We ran r2SCAN+rVV10 on Cl-adsorbed InP(110) (θ = 1.4 Cl/nm², initially adsorbate-free surface) (1.47 nm² surface cell) (remark: a rebuilt layer, which a real surface needn't reach; from a provisional projection) and found that its average Cl–In ICOHP of added Cl bonded to 2 In is -3.46 eV and its average Cl–In ICOBI of added Cl atoms coordinated to 2 In is 0.51.